## Fe2Ge (Pbcm)
r2SCAN+rVV10 results
formation energy: 0.02 eV per atom

## Cd6BeCoCr16S32 (P3m1, No. 156)
DFT-r2SCAN results
largest atomic moment: 2.87 μB
magnetisation: 0.50 T
lead of parallel spins over the best other order: -26 meV per magnetic atom

## BaSrAu2As2 (Pnnm, No. 58)
r2SCAN+rVV10 results
formation energy: -1.06 eV per atom

## Cu2ZnMnIn2O6 (Pm, No. 6)
DFT (HSE06) results
band gap of the HSE06 run from which G0W0 starts: 1.70 eV